| compound | space group | system | theory | remark | result |
|---|---|---|---|---|---|
| near-interface Ga dangling bond backed by three N, Al2O3 on Al0.25Ga0.75N(0001) | - | 0.9 Å into the Al0.25Ga0.75N from interface 1, the Ga face, (0001), of Al0.25Ga0.75N against Al2O3, total charge 0, reaction: Ga-H + HF → Ga-F + H2 | r²SCAN + harmonic transition-state theory | one path at one site in one model; an end point may not be fully relaxed; only H's modes are counted, with one too many at the saddle; no tunnelling; not checked against measurements | KIE (kH/kD) of the forward reaction at 125 °C 1.4; KIE (kH/kD) of the forward reaction at 400 °C 1.1 |
| H-Si(100) surface (2×1, 1 H on each dimer atom) | - | etch step (*Si)2(*SiH)Si(CH3) + HCl(g) → (*Si)2SiCl(CH3) + *SiH2 (HCl breaking the Si-Si dimer bond), in-plane cell area of 1.18 nm² | r²SCAN+rVV10 | not checked against measurements | E_ads = E(surface + reactant) − E(surface) − E(reactant) -0.16 eV; reaction energy from separated reactants to product -0.69 eV |
| N_O defect at the (11-20) 180° domain wall in R3c LiNbO3 | - | wall of Y type, charge -1, defect at (0.875, 0.25, 0.625) in the non-polar parent phase's rhombohedral cell, coverage of one defect per 82 Å² of wall | PBEsol on r²SCAN+rVV10 geometries | not checked against measurements | intrinsic domain-wall motion barrier (no defect) for the same wall area 0.172 eV |
| A-lanthanum(III) oxide | - | gallium–vacancy pair moving on the lanthanum sublattice, path: the lowest for long-range travel within one plane, charge -3 | DFT-PBEsol | not checked against measurements | diffusion energy barrier 1.56 eV |
| alpha-quartz silicon dioxide | P3_221, no. 154 | fluorine-aluminum pair (F_O–Al_Si), charge -1, spin 1/2, about C1 symmetry, nucleus: F with 1 Al at 1.76 Å, part of the defect, 2.08 Å from the atom with the most spin | PBEsol on HSE06 geometries | this charge is never the stable one | atomic spin population (Voronoi partitioning) 0.142 electrons |
| C2H2* on NiSi(010) (Ni/Si termination, cell with b < a < c) | - | - | optB88-vdW//rev-vdW-DF2 | the same calculation in rev-vdW-DF2 missed its lab check | E_ads (negative if bound) -2.69 eV; energy of formation from CH4(g) and H2(g) 1.74 eV |
| the gas-phase dissociative electron attachment e⁻ + Co(NO) → Co + NO⁻ | - | - | ωB97M-V//ωB97X-D3(BJ) | not checked against measurements; the double hybrid and the other functionals disagree; a ground state's spin is unsure; spin-contaminated; lacks the spin-orbit correction | 0 K thermochemical threshold energy 1.15 eV |
| non-crystalline In-Ga oxide of metal composition In:Ga = 3:1 | - | O atom (bonded to 2 In and 1 Ga; 3.58 Å from the defect) at interstitial H (charge -1; as a hydroxyl; nearest metals In at 2.6 Å, In at 2.8 Å, In at 2.8 Å, In at 2.9 Å and Ga at 3.0 Å) | DFT-r2SCAN | not checked against measurements; a learned potential made the glass; the structure isn't a minimum in HSE06; it may ionize in a larger cell; metals trap two of the electrons, and in HSE06 such forms are almost never as stable as charge +1; includes a lasting rearrangement of the glass; without the cell's charged background, about 0.2 eV higher per unit of positive charge; with the core hole its sign may differ | initial-state ΔBE(O 1s) vs. the O mean in the defect-free film -0.29 eV; initial-state chemical shift of the O 1s XPS binding energy from the same atom's defect-free value 0.06 eV |
| AlBr2Cl adsorbate on Al-terminated γ-TiAl (110) | - | - | optB88-vdW//rev-vdW-DF2 | the same calculation in rev-vdW-DF2 missed its lab check | E_ads (negative if bound) -2.07 eV; ΔEf [Al(s), HBr(g), HCl(g), H2(g) reference] -5.34 eV |
| clean Mo(110) | - | ordered monolayer of the carboxylic acid C13H23F3O2 (R-COOH → RCOO* + ½ H2, R = 12,12,12-trifluorododecyl), molecular coverage 3.58 nm⁻², 1 per periodic cell | rev-vdW-DF2 | not checked against measurements; a carboxylate has bent over, and binds through its carbon too | reaction energy per molecule relative to the uncoated surface and gas-phase molecules (negative = favorable) -3.40 eV; ΔE_rxn per unit area (vs uncoated surface + gas, negative if exothermic) -12.2 eV/nm² |
| gas-phase reaction Zn(iBu)2 → Zn(iBu) + iBu | - | - | PBE0-D3(BJ) | the same calculation in ωB97M-V missed its lab check | DH_298 (bond dissociation enthalpy) 274.7 kJ mol⁻¹; ΔS_rxn at 298 K and 1 bar 201 J/(mol K) |
| HfO2:Er (18.8 cat%) in the monoclinic P21/c phase with compensating V_O on 4.69% of sites | - | zero stress, one Hf26Er6O61 special quasirandom structure (SQS) | DFT (LDA) | not checked against measurements | ⟨ε∞⟩ 4.78 |
| the reactant complex of the gas-phase silylation ScBr3 + Si2H6 → Sc(SiH3)Br2 + SiH3Br | - | singlet | ωB97X-D3(BJ) | - | ΔS with respect to the free reactants at 298 K and 1 bar -149.0 J/(mol K); r(Sc-H) for the shorter additional inter-reactant bond 2.26 Å; Sc–H Mayer bond order (shorter extra bond linking the reactants) 0.16; r(Sc-H) for the longer additional inter-reactant bond 2.27 Å; bond order (Mayer) of the longer extra scandium–hydrogen bond joining the two reactants 0.16; Σq_Hirshfeld (atoms of reactant 1) -0.21 e |
| low-density amorphous structure of InGaZnO4 at 4.75 grams per cubic centimetre | - | O atom (neighbours Ga at 1.83 Å (which has 3 O), In at 2.06 Å (6 O), In at 2.13 Å (5 O); 2.73 Å from the defect) at an O vacancy holding two H (charge 0; as two H on metals; the missing O was bonded to 1 In, 1 Ga and 1 Zn; nearest metals Ga at 2.0 Å, Zn at 2.2 Å, In at 2.2 Å, Ga at 3.0 Å and Zn at 3.7 Å) | DFT-r2SCAN | not checked against measurements; a learned potential made the glass; with the core hole its sign may differ | initial-state ΔBE(O 1s) vs. the O mean in the defect-free film -0.45 eV; initial-state chemical shift of the O 1s XPS binding energy from the same atom's defect-free value -0.29 eV |
| boron nitride | F-43m, no. 216 | intrinsic Frank partial, (111) stacking fault bounded by 1/3⟨111⟩ partials running along ⟨110⟩, minimum-energy core found, arrayed dipoles with a core-to-core spacing of 12 Å | DFT-r2SCAN | not checked against measurements; the cell has little or no gap, so it may not be converged | minimum bond angle at the B core 89 °; maximum bond angle at the B core 142 ° |
| 3-layer stack of MoSi2N4 in AbBcBbA BcCaCcB CaAbAaC stacking | - | stacking listed bottom to top, anions in uppercase | HSE06 on r²SCAN+rVV10 geometries | not checked against measurements | ⟨φ⟩_2 − ⟨φ⟩_1 (layer averages of the electrostatic potential at the atoms, numbered from the lowest layer) 128.5 mV; ⟨φ⟩_3 − ⟨φ⟩_2 (layer averages of the electrostatic potential at the atoms, numbered from the lowest layer) 121.1 mV |